WC gives discandium carbide (Sc₂C) in P3̄m1 (-1.5% (0001) biaxial strain) a density of states within about 0.2 eV of the Fermi level of 0.868 states/eV per atom and a mean Fermi velocity of 2.131 10⁵ m/s.
AM05+SOC predicts that Zr₂Nb₂CN in P3m1 has a density of states within about 0.2 eV of the Fermi level of 0.689 states/eV per atom.
MVS gives Cu3AsSe4 in P-43m (-2% uniaxial strain along [001]) a density of states within about 0.2 eV of the Fermi level of 0.301 states/eV per atom.
OFR2 predicts that ThCr2Si2-type NpCo₂Si₂ (remark: not the ground state) has a density of states within about 0.2 eV of the Fermi level of 0.923 states/eV per atom, a spin polarisation near the Fermi level of 45.76 % and a largest spin moment on one atom of 3.291 μB.